{"compound": "NaSbH2Cl8", "space_group": "C2/m", "method": "r2SCAN+rVV10 shifted to the HSE06 gap", "refractive index in the long-wavelength limit": 1.74, "ε_inf": 3.02, "index of refraction at 589 nm": 1.77, "Δn (long-wavelength limit)": 0.050, "birefringence (λ = 589 nm)": 0.050, "Abbe number Vd": 26}
{"compound": "Ru5Ga6", "space_group": "Immm", "method": "DFT-r2SCAN", "Bader partial charge averaged over Ru sites [e]": -0.61, "Bader partial charge averaged over Ga sites [e]": 0.51}
{"compound": "Mg2NiAg", "space_group": "P4/mmm", "method": "DFT-r2SCAN", "real relative permittivity (n² − k²) at 633 nm": -6.5, "imaginary permittivity ε″ at 633 nm": 12}
{"compound": "HoBi2O4Br", "space_group": "P4/mmm", "method": "DFT-r2SCAN", "n(O 2p) per atom summed over filled states": 5.0, "centre of gravity of the occupied O 2p states with respect to the top of the valence band [eV]": -2.46, "n(Br 4p) per atom summed over filled states": 5.6, "centre of gravity of the occupied Br 4p states with respect to the top of the valence band [eV]": -1.76}
{"compound": "intermetallic LaMg2AuSn", "space_group": "I4mm", "method": "DFT-r2SCAN", "single-crystal elastic constant C11 [GPa]": 106, "single-crystal elastic constant C12 [GPa]": 34.6, "single-crystal elastic constant C13 [GPa]": 49.0, "single-crystal elastic constant C33 [GPa]": 97.1, "single-crystal elastic constant C44 [GPa]": 26.6, "single-crystal elastic constant C66 [GPa]": 39.6}
{"compound": "KAgUCl6 (potassium silver uranium chloride)", "space_group": "P-31c", "method": "r2SCAN+U", "magnetic moment [Bohr magnetons per atom]": 0.22}
{"compound": "L12 Pt3Ga", "space_group": "Pm-3m", "method": "DFT-r2SCAN", "density of states at the Fermi level [per eV per atom]": 0.68}
{"compound": "TlAg6F12 (thallium silver fluoride)", "space_group": "R-3", "method": "DFT-r2SCAN", "single-crystal elastic constant C15 [GPa]": -1.7}